DFT results

AgGaSe4Zn2 (I-42m), (102) slab by r2SCAN+rVV10 => ionisation energy 5.83 eV
Bi5O12Ru2 (C2/m), (10-1) slab by r2SCAN meta-GGA => ionisation energy 4.38 eV
Rb2Te3Zr (P2_1/c), (100) slab by r2SCAN+rVV10 => ionisation energy 2.01 eV
AgBr3Hg (P2_1/m), (010) slab by r2SCAN+D4 => ionisation energy 6.59 eV